DFT results

Compound  Case  Method  Remark  Result
atomic H adsorbed on Si-terminated tetragonal WSi2(112) precovered with 18.5 W per nm²  1.24 nm² cell  r2SCAN+rVV10//rev-vdW-DF2  the same calculation in rev-vdW-DF2 missed its lab check on clean surfaces; the layer is metastable  formation energy (against H2(g)) -1.12 eV; change in adsorption energy from the clean surface (positive if weaker) -0.44 eV
Cu-doped ZnTe (F-43m, 5.6×10²⁰ cm⁻³, 3.12% of Zn sites substituted)  neutral dopant repeated periodically, cell clamped at the dopant-free r2SCAN+rVV10 lattice, SO coupling ignored  TASK on r2SCAN geometries  not checked against measurements  Fermi level below the valence band edge 0.128 eV; Fermi level below the conduction band edge 2.637 eV